| Compound | Symmetry | Case | Theory | Remark | Result |
|---|---|---|---|---|---|
| YSc2Rh9 | R-3m, no. 166 | - | r2SCAN | - | L* 84; CIE 1976 a* coordinate 2; colour coordinate b* 0.00; C* (CIELAB color) 2 |
| YZrMn4Ge4 | P4/mmm, no. 123 | - | r2SCAN | - | real part of the dielectric constant at a wavelength of 633 nm 6.7; imaginary dielectric function ε2(633 nm) 18 |
| HfNb2Au | P4mm, no. 99 | - | r2SCAN | - | compression modulus 161 GPa |
| La8SbP3Te4 | R-3m, no. 166 | - | r2SCAN+rVV10 | - | Bader partial charge averaged over La sites 1.59 e; Bader partial charge averaged over Sb sites -1.68 e; Bader partial charge averaged over P sites -1.88 e; Bader partial charge averaged over Te sites -1.35 e |
| Na5Nd4Ge4O16F | I-4, no. 82 | - | r2SCAN shifted to the HSE06 gap | 4f levels left out | absorption threshold for vertical transitions at α = 1 μm⁻¹ 5.79 eV; calculated E_onset − Eg 0.17 eV; absorption threshold for vertical transitions at α = 10 μm⁻¹ 6.57 eV; direct-transition absorption coefficient α(589 nm) 0.00 per μm; ideal PCE at 0.5 μm absorber thickness (direct transitions only) 0.0 % |
| Ba3YGa2O8 | C2/m, no. 12 | - | r2SCAN | - | cell volume per atom 16.4 A^3/atom |
| Co3Sn4 | R-3m, no. 166 | - | r2SCAN | - | largest magnetic moment from the spin density integrated over an atomic sphere 1.40 μ_B |
| SrReCl6 | R-3 | - | r2SCAN+rVV10 | - | mh (∥ ab) 5.0 m_0; hole effective mass along c 4.0 m_0 |
| IrSb3S6 | P21/m, no. 11 | - | r2SCAN+rVV10 | - | elastic stiffness C46 -2.1 GPa |
| YbZnSn | P63mc, no. 186 | Sn-119 Moessbauer spectrometry | r2SCAN | - | tin isomer shift referenced to SnO2 or CaSnO3 1.74 mm/s; Sn quadrupole splitting -0.23 mm/s; tin electric field gradient (Vzz) 2.75 ×10²¹ V/m²; η of the EFG at Sn 0.00 |
| TaMn | Pm-3m | - | r2SCAN | - | cell volume per atom 14.1 A^3/atom |
| La4Bi2TeSe | P2/m | - | r2SCAN+rVV10 | - | occupied Se 4p band center relative to the Fermi level -4.27 eV |
| Y2Sc3Pd2 | C2/m, no. 12 | - | r2SCAN | - | ħω_p 1.92 eV; root-mean-square Fermi velocity 1.90 ×10⁵ m/s; interconnect figure of merit ρλ 28.5 ×10⁻¹⁶ Ω m²; ħω_p,min 1.28 eV; ωp,max 2.59 eV; product of bulk resistivity and mean free path (ρ0λ) along the optimal axis 16.9 ×10⁻¹⁶ Ω m² |
| KFeAlF6 | C2/c, no. 15 | - | r2SCAN+U | - | depth of the other spin channel's band edge below the valence band maximum 1.90 eV; onset of opposite-spin states above the bottom of the conduction band 0.26 eV |
| Cs2Y2PaSe6 | C2/m, no. 12 | - | r2SCAN+rVV10 | - | Bader partial charge averaged over Cs sites 0.81 e; Bader partial charge averaged over Y sites 1.97 e; Bader partial charge averaged over Pa sites 2.12 e; Bader partial charge averaged over Se sites -1.28 e |
| CsMgUBr6 | P-31c, no. 163 | - | r2SCAN+U | - | cesium electric field gradient (Vzz) -4.03 ×10²¹ V/m²; η of the EFG at Cs 0.00; magnitude of CQ(Cs) 0.334 MHz; maximum cesium nuclear quadrupole resonance (NQR) frequency 0.072 MHz; magnesium electric field gradient (Vzz) -0.153 ×10²¹ V/m²; η of the EFG at Mg 0.00 |
| Sr2Ir3CuSn4 | P-4m2, no. 115 | Ir-193 Moessbauer spectrometry | r2SCAN | - | mean isomer shift δ with respect to metallic iridium 0.19 mm/s |
| Co(PF6)2 | P-1 | - | r2SCAN+U+rVV10 shifted to the HSE06 gap | - | static refractive index n(0) 1.44; high-frequency dielectric constant ε∞ 2.07; index of refraction at 589 nm 1.44; Δn (long-wavelength limit) 0.001; optical anisotropy Δn (589 nm) 0.001; Abbe number 110 |
| La11Mg9Pd4 | Cmmm | - | r2SCAN | - | Bader partial charge averaged over La sites 0.90 e; Bader partial charge averaged over Mg sites -0.17 e; Bader partial charge averaged over Pd sites -2.11 e |
| Cs2PtAs | Amm2, no. 38 | - | r2SCAN+rVV10 | - | magnitude of the Pt spin magnetic moment with spin-orbit coupling 0.20 μ_B |
| YMg3Cu | I4mm, no. 107 | - | r2SCAN | - | ΔEf -0.05 eV per atom |
| infinite-layer SrFeO2 | - | - | r2SCAN+U | - | per-atom electron population of the occupied Fe(3d) states 6.1; band center ε_3d − E_VBM of occupied Fe states -3.97 eV; per-atom electron population of the occupied O(2p) states 5.3; band center ε_2p − E_VBM of occupied O states -2.91 eV |
| Ti2NbGe | P4/mmm, no. 123 | - | r2SCAN | - | real part of the dielectric constant at a wavelength of 633 nm 1.9; imaginary dielectric function ε2(633 nm) 26 |
| MgAu4Ge | C2/c | - | r2SCAN | - | cell volume per atom 17.7 A^3/atom |
| MgCrO(PO4) | C2/c, no. 15 | - | r2SCAN+U | - | average Bader volume of Mg 5.4 Å^3; average Bader volume of Cr 7.7 Å^3; average Bader volume of P 2.9 Å^3; average Bader volume of O 14.7 Å^3 |
| La3Sn2Ge2 | Immm, no. 71 | - | r2SCAN | - | N(EF) with SOC 0.46 per eV per atom |
| KSrPSe4 | P21/m | - | r2SCAN+rVV10 | - | b-axis hole effective mass 0.33 m_0; hole effective mass mh* at 11° from [001] 5.8 m_0; m* of holes at 11° from the normal to (100) 16 m_0 |
| Ba2Zn3Ge5 | Ibam, no. 72 | - | r2SCAN | - | reflectance at a wavelength of 450 nm 54 %; reflectance at a wavelength of 550 nm 52 %; reflectance at a wavelength of 633 nm 54 %; reflectance at a wavelength of 650 nm 55 % |
| MgZrNi | Cmcm, no. 63 | - | r2SCAN | - | magnesium electric field gradient (Vzz) -1.35 ×10²¹ V/m²; η of the EFG at Mg 0.23; magnitude of CQ(Mg) 6.48 MHz; maximum magnesium nuclear quadrupole resonance (NQR) frequency 1.92 MHz; zirconium electric field gradient (Vzz) 3.34 ×10²¹ V/m²; η of the EFG at Zr 0.56 |
| Ni3Ir | I4/mmm, no. 139 | - | r2SCAN+SOC | - | magnetic anisotropy energy density 16.5 MJ/m³; magnetocrystalline anisotropy (MCA) 1.2 meV per magnetic atom; μ₀H_a 54 T; magnetic hardness parameter κ 5.88; upper bound on (BH)_max 120 kJ/m³; spin part of the magnetisation 0.78 T |
| K2NaPO4 | I-4, no. 82 | - | r2SCAN | - | in-plane electron effective mass m*ab 0.51 m_0; c-axis electron effective mass 0.53 m_0 |
| CdFe2I8 | C2/m, no. 12 | - | r2SCAN+U+rVV10 shifted to the HSE06 gap | - | static refractive index n(0) 2.29; high-frequency dielectric constant ε∞ 5.25; index of refraction at 589 nm 2.91; Δn (long-wavelength limit) 0.171; optical anisotropy Δn (589 nm) 0.557; absorption threshold for vertical transitions at α = 1 μm⁻¹ 2.13 eV |